Simulation summary

Formula; Space group; Case; Theory; Remark; Result
Nb₅CrCN₅; Pm; tantalum dopant on a niobium site (site 2 of 5), 1-in-10 replacement; HISS; not the ground state; "net spin magnetization integrated over the cell 6.736 μ_B; largest local spin magnetic moment μ_spin 3.052 μ_B"
Fe₄Pt₃Ni (110) surface; P4/mmm; 5.6 Å thick film; HSE; -; "density of states N(E) averaged over approximately EF ± 0.2 eV 0.341 states/eV per atom; spin polarization around the Fermi energy -27.54 %; largest local spin magnetic moment μ_spin 3.563 μ_B"
TiPt2Ga; P63/mmc; (10-10) surface, 3.6 Å film; PET-OMat-S (machine-learned potential); -; surface energy per unit area 2.0 J/m^2
Ir₈Rh (100) surface; I4/mmm; 12.2 Å thick film; HISS; doubtful: it includes the strain energy of another functional's geometry; surface energy per unit area 3.6 J/m^2
BaFeSi₃ (100) surface; I4mm; 8.5 Å thick film; GGA-PBEsol; -; "mean distance to the closest neighbouring atom 2.492 Å; height difference between the highest and lowest nuclei in the film 6.908 Å; minimum interatomic distance 2.223 Å"
Ba₂Au₃Sn₄As; P-4m2; -; HSE; -; density of states N(E) averaged over approximately EF ± 0.4 eV 0.339 states/eV per atom
MgRuNiGa; F-43m; -; MACE-MPA-0 (machine-learned potential); -; lowest zone-centre optic mode frequency (negative when imaginary) 164.1 1/cm
Nb₂WMoSe₈; P3m1; neutral selenium vacancy (site 7 of 8), 36-site supercell; r2SCAN+rVV10; -; "average outward movement of the atoms coordinating the defect site 0.228 Å; maximum host-atom displacement 0.528 Å"
Ag2CdSiSe3Te; Cm; Hg substituting for Cd, 1 in 4; r2SCAN+SOC; doubtful: it includes the strain energy of another functional's geometry; ΔE_sub 0.8 eV
GaAl₃P₂Sb₂ (010) surface; Cm; 10.3 Å thick film; r2SCAN+D3(BJ); doubtful: it includes the strain energy of another functional's geometry; surface energy per unit area 0.8 J/m^2
IrO2; P42/mnm; As substituting for O, 1 in 16; GGA-PBEsol; -; ΔE_sub 4.1 eV
MgCd₃SeTe₃; Pmm2; neutral cadmium vacancy (site 2 of 3), 32-atom supercell, referenced to the pure elements; GGA-PBEsol; -; E_f 2.8 eV
InAl₃N₂P₂ (11-20) surface; P3m1; 3.5 Å thick film; GGA-PBEsol; -; "mean distance to the closest neighbouring atom 1.956 Å; height difference between the highest and lowest nuclei in the film 3.071 Å; minimum interatomic distance 1.781 Å"
BaCu₂Ge; C2/m; -; HISS; -; theoretical energy gap 0.0 eV
Bi2Sb4S4Te5; Cm; sheet, 2 layers; HSE06+D3(BJ); -; me* 0.14 m_e
CrPt5; P4/mmm; -; GGA-PBEsol; -; magnetic moment 0.1 μB per atom
TaTiV₂Si₂; P4mm; -; PET-MAD-S 1.6 (machine-learned potential); -; V/N 14 Å^3/atom
SrTe3; P-421m; (100) surface, 15.5 Å film; HSE; -; IP 5.4 eV
molybdenum; -; silicon at a substitutional site, 1-in-32 replacement; HSE; -; density of states N(E) averaged over approximately EF ± 0.4 eV 0.441 states/eV per atom
ordered Sn₀.₁₈₇₅Ge₀.₀₆₂₅Si₀.₇₅; Cm; gallium dopant on a tin site (next to 3 Si and 1 Sn), 1-in-9 replacement; r²SCAN; doubtful: the average over energy may be far from the value at the Fermi level itself, and can even change the other way; density of states N(E) averaged over approximately EF ± 0.4 eV 0.057 states/eV per atom
MoIr (110) surface; P4/mmm; 9.7 Å thick film; SCAN+rVV10; -; density of states N(E) averaged over approximately EF ± 0.2 eV 0.825 states/eV per atom
SrIrZn2; R3m; Y substituting for Sr, 1 in 8; r2SCAN+SOC; -; density of states N(E) averaged over approximately EF ± 0.4 eV 0.465 states/eV per atom
ordered ZrW₀.₅Mo₁.₅; R-3m; -; PET-OMat-S (machine-learned potential); -; formation energy from the elements -0.1 eV atom⁻¹
MnFe₅Ni₆; C2/m; -; MEAM (force field); without LO-TO splitting; highest Γ-point phonon frequency 280 1/cm
LiZrCuAu₃; R3m; -; r²SCAN; -; density of states N(E) averaged over approximately EF ± 0.4 eV 0.565 states/eV per atom
Sr2Au4Zn3Ga; P-4m2; neutral Ga-on-Au antisite (site 2 of 3), 30-atom cell; HSE; -; density of states N(E) averaged over approximately EF ± 0.4 eV 0.347 states/eV per atom
Sc7Ge2Te2; Imm2; neutral Te vacancy (7-fold site), 33-atom cell, from the pure elements; r2SCAN+SOC; doubtful: it includes the strain energy of another functional's geometry; E_f 3.9 eV
TiTaCo₂Al₄; Pmm2; niobium dopant on a tantalum site, 1-in-4 replacement; BEEF-vdW; -; density of states N(E) averaged over approximately EF ± 0.4 eV 0.567 states/eV per atom
1T-palladium ditelluride; -; silicon dopant on a palladium site, 1-in-9 replacement; HSE12s; -; density of states N(E) averaged over approximately EF ± 0.4 eV 0.346 states/eV per atom
magnesium orthosilicate; Cmc2₁; manganese dopant on a silicon site, 1-in-6 replacement; r2SCAN+rVV10; -; "net spin magnetization integrated over the cell 3 μ_B; largest local spin magnetic moment μ_spin 2.573 μ_B"
KNa₂Ag₃P₂; R-3m; nickel dopant on a silver site, 1-in-12 replacement; HSE; -; "theoretical largest energy gap near the Fermi level 1.064 eV; theoretical energy separation between the highest filled and lowest empty states 1.064 eV; net spin magnetization integrated over the cell 1 μ_B; largest local spin magnetic moment μ_spin 0.937 μ_B"
Y₃Pd₂; P4/mbm; -; r²SCAN; -; "unit cell dimension a 7.733 Å; lattice parameter c 4.031 Å; volumetric mass density 6.608 g/cm3; mean distance to the closest neighbouring atom 2.970 Å; minimum interatomic distance 2.913 Å"